compound; case; functional; remark; thermochemical threshold Eth(0 K) [eV]
gas-phase dissociative electron attachment e⁻ + EtCpH → C7H9⁻ (SMILES C[CH]C1=CC=CC1) + H; parent molecule: 1-ethylcyclopentadiene; CCSD(T)//ωB97X-D3(BJ); not checked against measurements; 2.88
electron-impact ion-pair formation from gas-phase CF3CH2CH3 producing CF3⁻ and C2H5⁺; parent molecule: 1,1,1-trifluoropropane; ωB97M-V//ωB97X-D3(BJ); not checked against measurements; 10.53
gas-phase dissociative electron attachment e⁻ + NsBu2 → CH3CH2CH(CH3)N + CH3CHCH2CH3⁻; parent molecule: di-sec-butylaminyl radical; CCSD(T)//ωB97X-D3(BJ); not checked against measurements; 3.32
dissociative attachment process e + NbBr4 → Br⁻ + NbBr3 in the gas phase; -; B2GP-PLYP-D3(BJ)//ωB97X-D3(BJ); not checked against measurements; 0.43
gas-phase dissociative ionization e⁻ + AlMe(NMe3) → AlMe⁺ + NMe3 + 2 e⁻; -; PBE0-D3(BJ)//ωB97X-D3(BJ); not checked against measurements; 8.23
dissociative attachment process e + SF6 → F⁻ + SF5 in the gas phase; -; ωB97M-V//ωB97X-D3(BJ); not checked against measurements; 1.03
gas-phase ion-pair formation e⁻ + FeCp(NH2) → Fe(NH2)⁺ + Cp⁻ + e⁻; -; PBE0-D3(BJ)//ωB97X-D3(BJ); not checked against measurements; 8.99
gas-phase ion-pair formation e⁻ + Ti(tBu)Cl3 → Ti(tBu)Cl2⁺ + Cl⁻ + e⁻; -; ωB97M-V//ωB97X-D3(BJ); not checked against measurements; 7.77
reaction TaF5(PH3)(g) + e⁻ → TaF5⁻(g) + PH3(g); -; ωB97M-V//ωB97X-D3(BJ); not checked against measurements; -0.64
the gas-phase dissociative electron attachment e⁻ + MoCl2(OMe) → MoCl(OMe)⁻ + Cl; -; CCSD(T)//ωB97X-D3(BJ); not checked against measurements; 2.71
gas-phase DI channel e⁻ + TaOI → 2e⁻ + TaO⁺ + I; -; CCSD(T)//ωB97X-D3(BJ); "not checked against measurements; includes a large, rough spin-orbit shift; a ground state's spin is unsure"; 10.72
gas-phase dissociative ionization e⁻ + Si(nPr)F3 → Si(nPr)F2 + F⁺ + 2 e⁻; -; PBE0-D3(BJ)//ωB97X-D3(BJ); not checked against measurements; 24.21